r²SCAN predicts that SbZr₂ in I4/mmm (at the r2SCAN equilibrium geometry) has a mean Fermi velocity v_F of 4.69 ×10⁵ m/s. LAK on r2SCAN geometries gives an O atom (neighbours Ga at 1.84 Å (which has 5 O), Ga at 1.87 Å (5 O), Ga at 1.90 Å (3 O); 3.86 Å from the defect) at an O vacancy holding one H (charge 0; as H on metal; the missing O was bonded to 3 Ga; nearest metals Ga at 1.8 Å, Ga at 2.0 Å, Ga at 2.2 Å, Ga at 3.2 Å and Ga at 3.3 Å) in amorphous Ga₂O₃ (a-Ga₂O₃) (remark: not checked against measurements; a learned potential made the glass; this form is never the stable one in HSE06) a contact hyperfine parameter for O-17 of -53.8 MHz, a principal ¹⁷O HFCC (smallest in magnitude) of -45.2 MHz, a ¹⁷O HFC tensor principal value of intermediate magnitude of -45.3 MHz and a largest-magnitude principal component of the oxygen-17 hyperfine interaction of -70.9 MHz. LDA predicts that monoclinic (P21/c) ZrO2 with Ti on 6.25% of the cation sites (clamped to the polar phase's (001) plane at -3% biaxial strain, in its own lowest orientation, one quasi-random Zr30Ti2O64 cell) (remark: not checked against measurements) has a theoretical electronic band gap (counting any defect levels) of 3.14 eV. HSE06 on r2SCAN geometries predicts that an H atom (neighbours Ga at 1.65 Å (which has 3 O), Zn at 1.72 Å (3 O); nearest O at 2.75 and 2.85 Å) at an O vacancy holding one H (charge 0; as H on metal; the missing O was bonded to 1 Ga and 2 Zn; nearest metals Ga at 1.7 Å, Zn at 2.1 Å, In at 2.6 Å, Zn at 3.0 Å and Zn at 3.4 Å) in amorphous InGaZnO₄ (a-InGaZnO₄) (remark: not checked against measurements; a learned potential made the glass; this form is never the stable one in HSE06) has a one-third of the trace of the ¹H hyperfine tensor of 26.1 MHz, an A_min(¹H) (hyperfine principal value of smallest magnitude) of 22.4 MHz, an intermediate-magnitude principal value of the ¹H hyperfine tensor of 23.0 MHz and a principal value of A(¹H) with the largest magnitude of 32.9 MHz. rev-vdW-DF2//r2SCAN+rVV10 predicts that the reaction Mo(CO)6 → Mo(CO)5* + CO* at a full inhibitor layer of 1,2,4-triazole (bound by triazole → C2H3N3*; 2.6 per nm²) on bare Mo(110) (1.54 nm² cell) (remark: not checked against measurements; the inhibitors move aside, over an unknown barrier; the top may be a constrained point on the way into the layer) has a transition-state level, with the zero of energy at the separated reactants of -0.22 eV and an E_TS(inhibited) − E_TS(uninhibited), each at its best site of 4.40 eV. r2SCAN ΔSCF gives a nearest-neighbor S(O)–Oᵢ pair in low quartz (silica) (charge 0, atom: Si with 3 O at 1.61 Å and 1 S at 2.07 Å, 2.1 Å from the defect) (remark: such values missed their lab check; the frozen core may make Si's shifts 10 to 20% too large) a Si 2p core-level shift relative to the perfect crystal of -0.58 eV, a Si 2p BE shift due to initial-state effects, relative to the perfect lattice of -0.15 eV and a final-state term of the Si 2p CLS (referenced to the defect-free bulk) of -0.43 eV. rev-vdW-DF2 gives CH₂CNHCH₂_ads on rhodium (111) (remark: this method missed its lab check) an energy of formation from CH₄(g), NH₃(g) and H₂(g) of 2.54 eV. LAK on r2SCAN geometries predicts that an O atom (bonded to 1 In, 1 Ga and 1 Zn; 3.57 Å from the defect) at interstitial H (charge +1; as a hydroxyl; nearest metals Ga at 2.4 Å, In at 2.7 Å, Ga at 2.8 Å, In at 2.8 Å and In at 2.8 Å) in amorphous phase of In-Ga-Zn-O with 4:2:3 cation stoichiometry (remark: such values missed their lab check; a learned potential made the glass) has a NQCC C_Q for ¹⁷O of 5.25 MHz.